DFT results

According to DD-RSH-CAM, Sr2Sc2O5 (P4/mmm) (-2% uniaxial strain along [100]) has a calculated band gap Eg of 4.86 eV.

According to HSE06, HfPt2S8Sn (C2/m, no. 12) (C2/m site ordering, fraction of unlike pairs = 67%) has a calculated band gap Eg of 1.46 eV.

At the GGA-PBEsol level, Ge3Mg4Se5Te2 (R3m, no. 160) (-2% (0001) biaxial strain) shows a calculated band gap Eg of 0.45 eV.

At the GW (G0W0 from PBEsol) level, Li2SnF6 (P321) (-1% biaxial strain in the (10-10) plane) (remark: doubtful: the cell may not be fully relaxed) shows a calculated band gap Eg of 9.61 eV.

At the HSE06 level, B2Ni2Y (Fddd, no. 70) (ε_[001] = -2%, uniaxial) shows a calculated band gap Eg of 0.00 eV.

At the GGA-PBEsol level, C2FeMn5 (Pmn2_1, no. 31) (pressure: 2 GPa) shows a calculated band gap Eg of 0.00 eV.

In the lab, unstrained As2S2Se (amorphous) shows an optical gap of 1.79 eV (298 K, photon energy where absorption coefficient is about 8 cm-1, optical transmission). At the HLE17 level, As2S2Se (R3m) (+1% biaxial strain in the (0001) plane) shows a calculated band gap Eg of 1.03 eV.

According to r²SCAN, La4PSbAs2 (Cmmm) has a calculated band gap Eg of 0.00 eV.